Computed values

| compound | symmetry | system | experiment | functional | remark | result |
|---|---|---|---|---|---|---|
| inverse Heusler Mn2CoAl | - | - | - | DFT (PBE) | doubtful | computed band gap 0.00 eV |
| gallium aluminum nitride Ga2AlN3 | P63mc | - | - | MACE-MPA-0 (machine-learned potential) | - | relative energy taking the P3m1 atomic ordering with 33% unlike-species pairs as zero 0.245 meV/atom |
| SnZnPF | P4/mmm | - | - | DFT (r2SCAN) | - | frequency of the lowest Γ-point optical mode (negative values denote imaginary frequencies) -68.79 1/cm |
| Sc5Al3N8 | P2/m | Pm order with 46% unlike pairs | - | MACE-MPA-0 (machine-learned potential) | - | average volume per atom 10.4 A^3/atom |
| indium nitride InN | P-6m2 | initialized in the WC-type phase | InN (P63mc): formation enthalpy -4.2 kcal/mol (298 K) | r2SCAN+D3(BJ) | doubtful: it includes the strain energy of another functional's geometry | formation enthalpy 0.43 eV per atom |
| HfZr2CN2 | Imm2 | [010], [100] shear strain component = +1.8% | - | SevenNet-0 (machine-learned potential) | - | total energy per atom referenced to zero strain 1.205 meV/atom; shear stress τ 1.730 GPa |
| cesium silver oxide CsAg3O2 | P-3m1 | - | - | SevenNet-l3i5 (machine-learned potential) | - | average volume per atom 26.2 A^3/atom |
| Sc2Ni2Sn intermetallic | P4/mbm | +1.5% uniaxial strain parallel to [001] | - | DFT (PBE) | - | average transverse strain -0.502 % |
| YAlPb intermetallic | Cmcm | - | - | SevenNet-l3i5 (machine-learned potential) | doubtful: it relaxed to a cell whose proportions differ from the given one's by over 8%; without LO-TO splitting | highest phonon wavenumber at q = 0 (without LO–TO splitting) 244 1/cm |
| rhombohedral BaTiO3 | R3m | +1% biaxial strain in the (0001) plane | unstrained BaTiO3 (trigonal, R3m): static permittivity 500 (173 to 203 K, approximate, below 1e8 Hz) | DFT (PBE) | - | static dielectric constant 29.8 |
| strontium zirconium tin oxide Sr2ZrSnO6 | I4/m | biaxial ε∥ = +1.5%, (001) plane | - | vdW-DF-cx | doubtful | hole conductivity effective mass (directional harmonic mean) 2.173 m0 |
| SnSi5C6 | Cm | -1.2% biaxial strain in the (001) plane | - | DFT (PBEsol) | - | average electron effective mass 0.37 m0 |